Computed values

## (110) Ti₂NbCN₂ surface in I4/mmm, 8.6 Å film
HSE12 results
remark: doubtful: it includes the strain energy of another functional's geometry
specific surface energy: 1.45 J/m2

## (101̄0) Sr₆ZnBi₂ surface in P6̄2m, 22.9 Å film
HSE12 results
remark: doubtful: it includes the strain energy of another functional's geometry
specific surface energy: 0.38 J/m2

## (110) Au₂Sn surface in I4/mmm, 13.1 Å film
r2SCAN+SOC results
remark: doubtful: it includes the strain energy of another functional's geometry
specific surface energy: 0.47 J/m2

## (010) Pd₃Ge surface in Pnma, 11.6 Å film
r2SCAN results
specific surface energy: 1.64 J/m2